Computed values

Task: estimate the r²SCAN+SOC result for Ga substituting for Zn in ZnIr2Te4 (space group I41/amd) (1 in 4) (remark: doubtful: it includes the strain energy of another functional's geometry).
Answer: ΔE$_{sub}$ 0.71 eV

Task: estimate the GGA-PBEsol result for Ta2Mo5 (space group R-3m).
Answer: near-Fermi-level density of states (DOS, window half-width ≈ 0.2 eV) 0.462 states/eV per atom